DFT results

Compound	Symmetry	System	Functional	Remark	Result
aqueous cleavage of the Hf-O bond of Hf(OH)3-OAl(OH)2(H2O) (a cluster model of doped or mixed HfO2) by HF	-	3 further explicit waters, etchant at 1 mol/L, a path on which the metal first binds the new group	ωB97M-V/C-PCM//B3LYP-D4	this method missed its lab check; includes the metal's uptake of water; the metal may hold too few waters; forms with a further bridge, which can be much lower, were left out	Gibbs energy of the reactant complex relative to the separated reactants (25 °C) -108.4 kJ/mol; Gibbs energy of the first transition state relative to the separated reactants (Hf-F forms, 25 °C) -65.1 kJ/mol; Gibbs energy of the intermediate relative to the separated reactants (with the bond whole and a new group other than water on the metal, 25 °C) -152.1 kJ/mol; Gibbs energy of the second transition state relative to the separated reactants (Hf-O breaks, 25 °C) -91.2 kJ/mol; Gibbs energy of the product complex relative to the separated reactants (25 °C) -147.3 kJ/mol
β-Ga2O3	C2/m	interstitial C, net spin 1 μB at charge -1 and 0 μB at charge -2	HSE	the host also self-traps holes; such energies were too low in their lab check	vertical emission energy if radiative (hole capture at charge -2) 2.58 eV
tetragonal BaTiO<sub>3</sub>	P4mm, no. 99	Zn interstitial defect (Zn<sub>i</sub>)	DD-RSH-CAM	the perfect host is probably unstable at 0 K; a lower state may be missing; this method missed its lab check on levels	emission width at 300 K (hole capture at charge +1) 0.73 eV
H-covered InN(0001)	-	reaction GaCH3(g) + H* → GaH(CH3)* (insertion in a surface bond) at a surface In atom, H on three top atoms in four, 1.30 nm² cell	r2SCAN+rVV10	-	Bader charge of the reacting In atom at the transition state 1.27 e; Bader charge of the reacting H atom at the transition state -0.35 e; Bader charge of the reacting Ga atom at the transition state 0.70 e
Pca2_1 ZrO<sub>2</sub> (101) slab in vacuum (8 cation layers)	-	polar axis c, with 1 × (Cl⁻ added on the positive face and H⁺ added on the negative face) per 37 Å² cell	r2SCAN+rVV10	not checked against measurements	spacing between cation layers 7 and 8 (counted from the polarization's positive face) 1.636 Å
wurtzite AlN	P6<sub>3</sub>mc, no. 186	substitutional B impurity at the N site (B<sub>N</sub>), charge +4, B relaxed off the site, like an interstitial beside a vacancy	r2SCAN + T-matrix	not checked against measurements; the defect's scattering is probably a little low; a weak resonance can come from the cell's size	resonant phonon-scattering frequency 4.3 THz
the gas-phase ion-pair formation e⁻ + Mo(acac)2 → Mo(acac)⁺ + acac⁻ + e⁻	-	acac: acetylacetonato	r2SCAN-D4//ωB97X-D3(BJ)	not checked against measurements	thermochemical threshold energy at 0 K 8.07 eV
the gas-phase dissociation SnHEt2⁻ → SnEt2⁻ + H	-	-	ωB97M-V//ωB97X-D3(BJ)	not checked against measurements	dissociation energy at 0 K 2.85 eV
Li2CuSn	F-43m	r2SCAN structure	LAK + Boltzmann transport with a constant mean free path	the same calculation in r2SCAN missed its lab check	apparent carrier density from the size of the mean Hall coefficient at 295 K 2.85 ×10²² cm⁻³; Hall mobility at 295 K per nm of mean free path 1.96 cm²/(V s)
an antiparallel bilayer of WSi2N4 on MoSi2N4 with its upper layer shifted 5/12 of the cell's long diagonal from AbBcBbA AcCbCcA stacking	-	sites lettered from the bottom, anions in capitals, strained to a common lattice, AbBcBbA BaAcAaB is at 1/3	r2SCAN+rVV10	not checked against measurements	energy relative to AbBcBbA BaAcAaB stacking 14.12 meV per unit cell; interlayer spacing between the facing atomic planes 2.974 Å; electrostatic potential step (vacuum above minus below) 0.8 mV
BuNH2 adsorbed on α-cristobalite SiO2(101) with 2.4 OSiMe3 and 2.4 OH per nm²	-	coverage 0.61 per nm², intact	rev-vdW-DF2//r2SCAN+rVV10	not checked against measurements; one of several forms of this termination	adsorption energy (negative if bound) -0.89 eV
Ge(111), with one H on each top Ge atom	-	etch step (*Ge)SiHF2 + H2O(g) → *GeH + SiHF2(OH)(g) (H2O breaking the last Si-Ge back bond), 1.25 nm² cell	HSE06-D3(BJ)//r2SCAN+rVV10	r2SCAN+rVV10 missed its lab check on barriers	activation barrier (from the adsorbed state) 1.15 eV; transition-state energy (relative to the separated reactants) 0.94 eV; reverse barrier (from the adsorbed products) 1.86 eV; overall barrier (largest rise from any state to a later one, desorption included) 1.15 eV
amorphous phase of InGaZnO<sub>4</sub> (270 K/ps quench)	-	O atom (bonded to 4 In; 2.29 Å from the defect) at interstitial H (charge -1; as a hydroxyl; nearest metals Zn at 2.2 Å, Zn at 2.3 Å, In at 2.5 Å, In at 2.6 Å and In at 2.7 Å)	HSE06 on r2SCAN geometries	such values missed their lab check; a learned potential made the glass; metals trap two of the electrons, and in HSE06 such forms are almost never as stable as charge +1; includes a lasting rearrangement of the glass	quadrupole coupling C_Q of ¹⁷O 2.25 MHz
wet-etch step in which HF and H<sub>3</sub>O⁺ in water jointly break the W-O bond of the WO<sub>3</sub> cluster model WO<sub>2</sub>(OH)-OWO<sub>2</sub>OH	-	3 further explicit waters, etchant at 1 mol/L, its parts already together, an alternative to the lowest path found, a path on which the metal first binds the new group	PBE0-D3(BJ)/SMD//B3LYP-D4	this method missed its lab check; the metal has fewer neighbors than in many solids, so may react far more easily than its film; the metal may hold too few waters; ωB97M-V's barriers on metals are below measured ones; forms with a further bridge, which can be much lower, were left out	Gibbs energy barrier at 25 °C (largest rise from the reactants or any minimum reached first) 46.9 kJ/mol
Al–O bond cleavage in the aluminum silicate cluster model [Al(OH)<sub>3</sub>–OSi(OH)<sub>3</sub>]⁻ by aqueous HCl	-	3 further explicit waters, etchant at 1 mol/L, its parts already together, a path on which the metal first binds the new group	ωB97M-V/SMD//B3LYP-D4	this method missed its lab check; the change with temperature is unreliable; the metal has fewer neighbors than in many solids, so may react far more easily than its film; the metal may hold too few waters; ωB97M-V's barriers on metals are below measured ones; forms with a further bridge, which can be much lower, were left out	Gibbs energy barrier at 80 °C (largest rise from the reactants or any minimum reached first) 53.2 kJ/mol; log10 of the Eyring rate per bond in s⁻¹ (80 °C, 1 mol/L of preassociated etchant) 5.0
the gas-phase dissociative ionization e⁻ + P(OMe)2 → P(OMe) + OCH3⁺ (rearranged) + 2 e⁻	-	-	B2GP-PLYP-D3(BJ)//ωB97X-D3(BJ)	not checked against measurements	thermochemical threshold energy at 0 K 10.73 eV